* VMoPt4 (Pmmm), on the lattice of NbMoPt4: DFT (r2SCAN) (remark: without LO-TO splitting) highest-frequency Γ mode without LO–TO splitting 206 cm^-1
* normal spinel MgAl<sub>2</sub>O<sub>4</sub>, under uniaxial strain of +1.6% in the [110] direction: rSCAN computed minimum direct band gap 6.060 eV
* Ti<sub>2</sub>VSi<sub>2</sub> (P4/mbm), under uniaxial strain of +1% in the [110] direction: DFT (r2SCAN) mean atomic volume 14.5 A^3/atom
* BePb<sub>3</sub>S<sub>4</sub> (I-42m): PET-OMAD-S (machine-learned potential) mean atomic volume 28.0 A^3/atom
* MgIr<sub>2</sub>In (Fm-3m): DFT (LDA) elastic stiffness coefficient c<sub>44</sub> 120.9 GPa, VRH Poisson's ratio 0.300, polycrystalline longitudinal sound velocity 4.754 km s⁻¹, isotropic aggregate V<sub>S</sub> 2.541 km s⁻¹, elastic-constant Debye temperature T<sub>D</sub> 340.4 K
* Sn<sub>2</sub>GeSi (C2): PBEsol+SOC density of states within about 0.2 eV of the Fermi energy 0.023 states/eV per atom
* RbAlS<sub>2</sub> (C2/c): DFT (PBEsol) formation enthalpy -1.31 eV atom⁻¹
* NaSr2LaSe4 (P2/m): DFT (PBEsol) mean atomic volume 28.6 A^3/atom
* PtPN (P2<sub>1</sub>3): hybrid DFT (HSE06) computed E<sub>gap</sub> 2.19 eV
* La<sub>4</sub>S<sub>4</sub>TeSe (C2/m): DFT (r2SCAN) mass per unit volume 4.247 g/cc, mean nearest-neighbour (NN) spacing 2.917 Å, length of lattice vector a 7.096 Å, b-axis lattice constant 14.17 Å, lattice parameter c 7.098 Å, β angle of the conventional unit cell 102.7 degrees
* RuNiZnGa (F-43m): DFT (r2SCAN) density of states within about 0.2 eV of the Fermi energy 0.368 states/eV per atom, mean Fermi speed 5.694 10⁵ m/s, polarization-averaged intraband plasma energy 5.434 eV, product of resistivity and electron mean free path, averaged over directions 11.26 10⁻¹⁶ Ω m²
* Li<sub>3</sub>NbO<sub>4</sub> (I4/mmm), under biaxial strain of -1.5% in the (110) plane: r2SCAN+D3(BJ)-ATM (remark: without LO-TO splitting) highest-frequency Γ mode without LO–TO splitting 708 cm^-1